Task: estimate the HSE result for TlCu5V3O13 [#2].
Answer: calculated lowest direct bandgap 3.00 eV and calculated fundamental gap including spin–orbit effects 3.00 eV